Simulation summary

Compound, Space group, System, Theory, Specific surface energy [J m⁻²]
rocksalt CsCl, "Fm3̄m, #225", "(110) facet, t_film = 9.8 Å", PET-OMat-S (machine-learned potential), 0.17